Crystal	Symmetry	Case	Functional	Remark	Result
Sc2In2AlN5	R3m	-	GGA-PBEsol	-	electron effective mass 0.59 m_e
SrMoF₆ (strontium molybdenum fluoride)	P312	+0.8% biaxial strain in the (11-20) plane	AM05	-	average volume per atom 16.4 Å3/atom
TiAuAl intermetallic	P-62m	-	MACE-MPA-0 (machine-learned potential)	-	bulk modulus B0 138 GPa
BaNiIn intermetallic	P6₃/mmc	-	N12	-	E_f -0.06 eV per atom
NiAs-type CuSn	P6₃/mmc	+4.5% shear strain between [0001] and [11-20]	GGA-PBEsol	-	min. optical phonon freq. at Γ (imag. as negative) 102.6 1/cm
Ag₂Sb (silver antimonide)	Fm-3m	-	DFT-LDA	without LO-TO splitting	highest optical phonon frequency at Γ 158 1/cm
Au2CuIn	I4/mmm	-	DFT-LDA	doubtful: it includes the strain energy of another functional's geometry	E_f -0.11 eV per atom
CsCuSe (cesium copper selenide)	Cmcm	-	HSE	-	transverse sound velocity vt of the polycrystalline aggregate 1.216 km s⁻¹; Debye temperature ΘD from the average sound velocity 120.7 K